First-principles data

rev-vdW-DF2//r2SCAN+rVV10 predicts that the reaction Pd(N2H4)2* + 2 Cl* → Pd vacancy + PdCl2(N2H4)2(g) at a top Pd atom (originally bonded to 4 Cl) on (110) face of alpha-PdCl₂ (1.55 nm² slab cell) (remark: not checked against measurements) has a desorption energy of the etch product of 3.24 eV.

DD-r2SCAN gives C on N's site next to C on N's site in BN (space group F-43m) (in its lowest form at each charge) (remark: not checked against measurements) a transition level above valence band (0/-1) of 1.98 eV, a pressure coefficient of the transition level's height above the valence band (0/-1) of 3 meV/GPa and a pressure coefficient of the transition level's depth below the conduction band (0/-1) of 1 meV/GPa.

rev-vdW-DF2 predicts that SiH₃SiH₂SiH₂ adsorbed on Si-terminated NbSi₂(101̄2) with 13.7 × 10¹⁴ atoms/cm² of predeposited Si (slab cell with a surface area of 1.53 nm²) (remark: this method missed its lab check on clean surfaces; an adsorbed state may be short-lived; the layer has a lower arrangement that the search missed) has a change in adsorption energy from the clean surface (positive if weaker) of 0.80 eV.

HSE06 gives H_i in the interfacial region of GeO₂ on Ge(110) (within amorphous GeO₂, 4.8 Å off interface 2, attached to 1 O in charge state q = +1, to 1 O in charge state q = -1) (remark: one site in one model; its depth differs with its charge) a net spin moment (charge state +1) of 0.00 μB, a length of the H atom's shortest bond, to O (charge state +1) of 1.022 Å and an intrinsic atomic orbital (IAO) charge of the H atom (charge state +1) of 0.40 e.

HSE06 predicts that an N atom (bonded to 3 Si at 1.74 to 1.85 Å; 3.0 Å from the defect's centre; 2.0 Å into the amorphous Si4O5N2 from the interface) at an N vacancy (charge +1; 1.6 Å into the amorphous Si4O5N2 from the interface) in a stack of Si₄O₅N₂/Si(001) (remark: one small model of the interface) has an intrinsic-atomic-orbital (IAO) charge of N (ground state) of -1.09 e.

r2SCAN with semicore states predicts that an O atom (bonded to 1 In, 1 Ga and 1 Zn at 1.84 to 2.12 Å) (the lower in coupling of 2 such) in a-In–Ga–Zn–O with cation ratio In:Ga:Zn = 1:3:6 (pristine, quenched model 5) (remark: such values missed their lab check; a learned potential made the glass) has a quadrupole coupling C_Q of ¹⁷O of 4.95 MHz.

r2SCAN ΔSCF predicts that an O atom (of a hydroxyl; neighbours Zn at 2.09 Å (which has 5 O), In at 2.21 Å (6 O), In at 2.39 Å (6 O); H at 0.972 Å; 0.97 Å from the defect) at interstitial H (charge -1; as a hydroxyl; nearest metals In at 2.5 Å, In at 2.6 Å, Zn at 2.6 Å, Zn at 2.7 Å and Zn at 2.7 Å) in amorphous In-Ga-Zn oxide (In:Ga:Zn = 3:1:2) (remark: a learned potential made the glass; metals trap two of the electrons, and in HSE06 such forms are almost never as stable as charge +1; includes a lasting rearrangement of the glass; without the cell's charged background, about 0.2 eV higher per unit of positive charge) has a core-level O 1s binding-energy shift (relative to its element's mean in the defect-free film) of 1.38 eV.

HSE06 gives a defect pair of the Li interstitial and a Lu-on-Hf substitution in monoclinic HfO₂ (space group P2₁/c) (charge +1, spin 1/2, about C1 symmetry, nucleus: Lu with 7 O at 2.18 to 2.31 Å and 1 Li at 2.60 Å, part of the defect, 2.31 Å from the atom with the most spin) (remark: the isotropic part lacks core polarization) a principal ¹⁷⁵Lu hyperfine value (smallest in size) of -27.3 MHz, a principal ¹⁷⁵Lu hyperfine value (middle in size) of -28.4 MHz and a principal ¹⁷⁵Lu hyperfine value (largest in size) of -29.1 MHz.

HISS predicts that an N dangling bond (backed by two Si) near the interface of Si₃N₄ on Si(001) (1.6 Å into the amorphous Si3N4 from interface 1, total charge 0, reaction: N-H → bare N + H in a nearby bond) (remark: one path at one site in one model; the bonds that change differ from those named; the products have a lower arrangement; not checked against measurements) has a reverse barrier of 0.71 eV and a reaction energy (final less initial state) of 1.89 eV.

RPBE gives P at the Σ13 (320)[001] symmetric tilt grain boundary in fcc Cu (one solute atom per 0.69 nm²) (remark: the same calculation in r2SCAN missed its lab check) a segregation energy from a substitutional site in bulk Cu (negative if bound) (most stable site) of -0.73 eV.

r2SCAN+rVV10//rev-vdW-DF2 predicts that CH₃OH* → CH₃O* + H* on EtCp-precovered Rh(211) (1.7 EtCp/nm²) (slab cell with a surface area of 1.78 nm²) (remark: the same calculation in rev-vdW-DF2 missed its lab check on clean surfaces' barriers; the slab's lower magnetic state isn't used) has an activation barrier from the adsorbed reactant of 0.59 eV and a reverse activation barrier from the separately adsorbed products of 1.19 eV.

r2SCAN molecular dynamics gives the recoil ejection of SiCl from the surface of Si0.5Ge0.5(100)-(2×1), with one H on each dimer atom, then modified (H replaced by Cl: 3.3 per nm²) (kick along the outward normal to the group SiCl as a whole, which has 2 Si-Si and 1 Si-Ge bonds to the surface and whose Si lies 2.00 Å below the highest atom, 1.22 nm² cell at 0 K) (remark: not checked against measurements; a weaker kick sends it skimming sideways, and might free it in the end; the threshold for a recoil of one of its atoms alone could be quite different) a threshold recoil energy of 9.09 eV and a ratio of the threshold recoil energy to the frozen-atom removal energy of 1.45.

r2SCAN on HSE06 geometries predicts that S on O's site next to interstitial F in alpha-quartz SiO2 (space group P3221) (charge 0, spin 1/2, about C1 symmetry, nucleus: F with 1 Si at 1.60 Å, part of the defect, 4.23 Å from the atom with the most spin) has a net spin on the atom (in its Voronoi cell) of 0.001 electrons.

r2SCAN+rVV10 predicts that the reaction W(CO)6 → W(CO)5* + CO (neutral ligand's displacement) on hydroxylated α-Al2O3(0001), with 15.3 bridging OH per nm² (1.37 nm² cell) has a Bader charge of the reacting O atom at the transition state of -1.44 e, a Bader charge of the reacting W atom at the transition state of 1.57 e and a Bader charge of the reacting C atom at the transition state of 1.17 e.

optB88-vdW//rev-vdW-DF2 predicts that the elementary step SiHI₂* → SiHI* + I* at the Co/Si-terminated (110) surface of CoSi₂ (remark: not checked against measurements) has a reaction energy (each species adsorbed separately) of -0.16 eV.

harmonic transition-state theory on r2SCAN+rVV10//rev-vdW-DF2 predicts that the reaction of adsorbed cyclo[CCCH₂CH₂CCCH₂CH] with adsorbed O to adsorbed cyclo[CCCH₂CH₂CCCHCH] and OH on Ir(100) (remark: the same calculation in rev-vdW-DF2 missed its lab check on barriers) has a log10 of the forward rate constant in s⁻¹ (200 °C, per site at unit coverages) of 3.7, a log10 of the forward rate constant in s⁻¹ (300 °C, per site at unit coverages) of 5.4, a log10 of the forward rate constant in s⁻¹ (400 °C, per site at unit coverages) of 6.6 and a log10 of the backward rate constant in s⁻¹ (300 °C, per site at unit coverages) of 2.7.